Computed values

According to DFT-HSE06, an As vacancy near the interface of Al2O3 on As-terminated GaAs(001) (0.7 Å into the GaAs from interface 1, the upper As-terminated (001) face of GaAs against Al2O3, at a site bonded to 2 Al + 2 Ga) (remark: one site in one model; one charge is only metastable; the defect moves or rebonds away from this site; includes a wider rearrangement of the stack; this method missed its lab check; includes rebonding) has a vertical level above valence band of GaAs (charge 0 to +1) of -0.32 eV, a relaxation energy after the vertical transition (charge 0 to +1) of 0.31 eV and a mass-weighted displacement ΔQ between the charge states (+1/0) of 14.0 amu^½ Å.